Computed values

When tetragonal RuFr₄O₄ (I4/m) is calculated with r2SCAN+rVV10, the distance to the next valence band of its spin is 0.00 eV.

We ran r2SCAN+U on orthorhombic MoTm₂SbO₈ (Cmmm) and found that its distance to the next valence band of its spin is 0.10 eV.